an isolated pair of neutral Br and Hf atoms, lowest electronic state found, head-on collision, by centre-of-mass energy
functional: scalar-relativistic MP2
remark: not checked against measurements; lacks spin-orbit coupling, which matters here; less sure, as one determinant describes the pair poorly
closest-approach distance at 1 eV: 1.854 Å

acetic acid adsorbed on bare Si(100), with buckled dimers (p(2×2)), coverage 0.85 × 10¹⁴ cm⁻², molecular state
functional: RPA+rSE@PBEsol//r2SCAN+rVV10
remark: the same calculation in CCSD(T)-corrected RPA+rSE missed its lab check
adsorption energy E$_{ads}$ (negative = exothermic): -1.64 eV

the Al-terminated θ-CuAl2(110) / 8.2 Cl atoms per nm² / Al2-terminated θ-CuAl2(110) junction, listed from the bottom up, close-packed rows parallel
functional: PBEsol + Landauer transport
remark: the same calculation in r2SCAN missed its lab check on sharp joins of pure metals; an idealized interface; tunneling, so only an order of magnitude
specific resistance: 205 fΩ m²
electron reflection coefficient R (mean): 99.5 %
Landauer conductance per unit cross-sectional area: 0.004858 ×10¹⁵ S/m²

titanium trialuminide (TiAl$_3$) in I4/mmm, B$_{\mathrm{i}}$ migration, highest-D direction, (001) in-plane, exposed to B$_2$H$_6$ and H$_2$ each at 1 bar, Henrian behavior and no compound precipitation assumed
functional: r2SCAN+rVV10 + harmonic transition-state theory on rescaled r2SCAN geometries and vibrations
remark: not checked against measurements; beyond the dilute limit, so only a formal value
common logarithm of the permeability coefficient in atoms per metre per second at 400 °C: 11.1
common logarithm of the permeability coefficient in atoms per metre per second at 800 °C: 17.4

ZnEt2 adsorbed on bare W(110), coverage 0.88 per nm², intact
functional: r2SCAN+rVV10
remark: at best metastable, as a reacted form is lower in r2SCAN+rVV10
surface distortion energy: 0.21 eV
distortion energy of the adsorbate, E$_{dist}$,ads: 1.79 eV
ΔE$_{int}$ of the deformed adsorbate and slab: -4.23 eV
adsorption energy contribution from nonlocal vdW correlation: -0.61 eV

tungsten semicarbide (W$_2$C) in P$\bar{3}$1m, neutral missing W atom (v$_{\mathrm{W}}$), chemical-potential range limited by precipitation of the pure elements or by vacancies forming spontaneously, without other compounds as competing phases
functional: RPBE on r2SCAN geometries
remark: not checked against measurements
E$_f$ (W-rich): 1.37 eV
E$_f$ (C-rich): 1.31 eV

H-atom loss on electron ionization of gaseous CHBr$_3$ (products: CBr$_3$⁺ + H + 2 e⁻)
functional: PBE0-D3(BJ)//ωB97X-D3(BJ)
thermochemical onset at 0 K: 11.60 eV

underdense amorphous InGaZnO$_4$ of density 5.24 g/cm³, O atom (bonded to 1 Ga and 2 Zn; 3.77 Å from the defect) at interstitial H (charge -1; as a hydroxyl; nearest metals Ga at 2.4 Å, Zn at 2.5 Å, Zn at 2.5 Å, In at 2.6 Å and In at 3.1 Å)
functional: r2SCAN meta-GGA
remark: such values missed their lab check; a learned potential made the glass; metals trap two of the electrons, and in HSE06 such forms are almost never as stable as charge +1; includes a lasting rearrangement of the glass
oxygen-17 quadrupolar coupling C_Q: 4.39 MHz
quadrupolar asymmetry: 0.23